Simulation summary

With PBEsol, we obtain for Se_i^0 in tetragonal SnLaSe (I4/mmm, tetragonal) (30-atom cell) an electronic density of states near the Fermi level (within about 0.4 eV) of 0.309 states/eV per atom. Calculations on v_P^0 (site 2 of 3) in monoclinic AlGaPSb (Pm, monoclinic) (24-atom cell, from the pure elements) with PBEsol yield an E_f of 3.22 eV. Calculations on the (010) surface of Ga4AlP3Sb2 (Cm) (8.1 Å film) with HSE06 yield a surface energy σ of 0.64 J/m^2. Calculations on Mn_Co in tetragonal CoIrMo2 (P4/mmm, tetragonal) (1 in 8) with r2SCAN+rVV10 yield an energy of substitution of 0.34 eV.